DFT results

Within r2SCAN+rVV10, the 8-cation-layer α-Ga2O3(0001) slab (corundum, R-3c) in vacuum (indexed with a = 5.0 Å, b = 5.0 Å, c = 13.4 Å, no adsorbates) (remark: not checked against measurements) is found to have an average metal–oxygen bond distance for surface O bonded to 3 cations of 1.89 angstrom and a mean Bader charge qB of μ_3-O at the surface of -1.26 e.
Ti(N(CH3)2)(NH3)Cp adsorbed on N/Ti-terminated TiN(100) was studied in optB88-vdW//rev-vdW-DF2 (remark: the same calculation in rev-vdW-DF2 missed its lab check), where its formation energy ΔEf with respect to solid titanium and gaseous CH4, NH3 and H2 equals 4.15 eV.
Within ωB97X-D3(BJ), the transition state of the gas-phase silylation WH2Cp2 + SiH4 → WH2(SiH3)Cp + CpH (2-step reaction in the singlet state, step 2) is found to have an unsigned imaginary frequency νi of 660 1/cm, a W–H bond length (additional bond between the reactants) of 1.74 angstrom, a Mayer bond index of the additional W–H bond joining the two reactants of 0.54, a H–Si bond length (additional bond between the reactants) of 2.21 angstrom, a Mayer bond index of the additional H–Si bond joining the two reactants of 0.13 and a Hirshfeld group charge Q of the atoms originating from the first reactant of 0.17 e.
Si_i in zinc-blende boron arsenide ([defect] = 1×10²⁰ cm⁻³, q = +2, ignoring scattering from mobile carriers) was studied in HSE06 (partly with r2SCAN force constants) + T-matrix and Boltzmann transport (remark: the same calculation in r2SCAN missed its lab check on dopants that give free carriers; from a small supercell, whose images affect the defect strongly), where its mean phonon scattering rate at 1.5 THz due solely to defect-induced IFC changes equals 0.20 ns⁻¹, its mean phonon scattering rate at 2 THz due solely to defect-induced IFC changes equals 0.68 ns⁻¹, its mean phonon scattering rate at 3 THz due solely to defect-induced IFC changes equals 4.9 ns⁻¹, its mean phonon scattering rate at 4 THz due solely to defect-induced IFC changes equals 38 ns⁻¹, its mean phonon scattering rate at 6 THz due solely to defect-induced IFC changes equals 120 ns⁻¹ and its mean phonon scattering rate at 8 THz due solely to defect-induced IFC changes equals 100 ns⁻¹.
Within rev-vdW-DF2, the reaction TiCl4(g) + 9/2 SiH3Cl(g) → TiSi(s) + 3/2 SiHCl3(g) + 2 SiCl2(g) + 6 H2(g) (remark: this method missed its lab check, putting depositions too far uphill) is found to have a reaction energy from total electronic energies of 2.42 eV, a Gibbs reaction energy at 200 °C, all gases at 1 bar each of 0.05 eV, a Gibbs reaction energy at 300 °C, all gases at 1 bar each of -0.39 eV and a Gibbs reaction energy at 400 °C, all gases at 1 bar each of -0.84 eV.
Within PBE0-D3(BJ)//ωB97X-D3(BJ), the gas-phase dissociation PGMEA → CH3OCH2CH(O)CH3 + CH3CO (parent molecule: 1-methoxy-2-propyl acetate) (remark: not checked against measurements) is found to have a dissociation energy at 0 K of 4.13 eV.
The band of the N-C stretch of CH3 bonded to N (mixed with the C-C stretch of CH3 bonded to C; skeletal bend at Si bonded to four N; the lower in wavenumber of 2 such; one mode per cell) at the reacting site after the step Hf(NEtMe)4 → Hf(NEtMe)3* + NEtMe* on clean (0001) surface of the β polymorph of Si3N4 (A_cell = 1.5 nm²) was studied in DFT-PBEsol (remark: such values missed their lab check in r2SCAN+rVV10; the product may have lower forms), where its harmonic vibrational wavenumber ν̃ equals 993 1/cm.
Within optB88-vdW//r2SCAN+rVV10, the reaction Mo(CO)6 → Mo(CO)5* + CO* at a full inhibitor layer of iodoethane (bound by EtI → C2H4* + I* + ½ H2; 2.7 per nm²), less one molecule per cell, on bare W(110) slab (slab cell with a surface area of 1.48 nm²) (remark: not checked against measurements; other bonds change too; the inhibitors move aside, over an unknown barrier; the reference layer relaxed to a lower form) is found to have a final-state energy with products adsorbed, relative to reactants at infinite separation of -3.44 eV.
Within DFT (LDA), wurtzite AlN with Be on 6.25% of the cation sites and compensating vacancies on 2.08% of the N sites (stress-free, one quasi-random Al45Be3N47 cell, uniform polarization reversal through the layered hexagonal structure) (remark: not checked against measurements) is found to have a ferroelectric switching energy barrier of 156.6 meV per formula unit, an end-point energy difference of the switching path (final minus initial) at fixed dopant arrangement of -0.5 meV per formula unit and a c-axis spontaneous polarization, half the polarization change on switching of 131.3 μC/cm².
The etch step (*O)Si(CH3)3 + HBr(g) → (*O)SiBr(CH3)2 + CH4(g) (HBr replacing CH3) on α-cristobalite SiO2(101) with 2.4 OSiMe3 and 2.4 OH per nm² (1.63 nm² cell) was studied in rev-vdW-DF2//r2SCAN+rVV10 (remark: r2SCAN+rVV10 missed its lab check on barriers), where its intrinsic barrier from the adsorbed state equals 1.30 eV, its ΔETS (relative to the separated reactants) equals 1.03 eV, its reverse activation energy from the adsorbed products equals 2.25 eV and its overall activation energy with desorption included, taken as the largest climb from any state to a later one equals 1.30 eV.
Within PBEsol + Boltzmann transport, hcp Ru(10-10) with 7.6 F atoms per nm², deposited at random and annealed (mean of 2 samples, cut with its top layer 0.78 Å above the next, 92 Å² surface cell) (remark: the same calculation in r2SCAN missed its lab check) is found to have a diffuse scattering fraction 1 - p (0 for specular scattering) of 0.805, a current-direction-averaged slope of film resistivity versus inverse thickness per surface, thick-film limit of 5.46 μΩ cm nm, a one surface's contribution to (ρ − ρ0)d in a thick film with current along [1-210] of 7.26 μΩ cm nm and a one surface's contribution to (ρ − ρ0)d in a thick film with current along [0001] of 3.67 μΩ cm nm.
The reaction Ga(OCH3)3* → Ga vacancy + Ga(OCH3)3(g) at a top Ga atom (originally bonded to 5 F) on GaF3(01-12) surface at its five-coordinated site (A = 2.01 nm² per surface cell) was studied in HSE06-D3(BJ)//r2SCAN+rVV10 (remark: not checked against measurements; a state may be metastable), where its ΔE_des of the etch product equals 4.34 eV.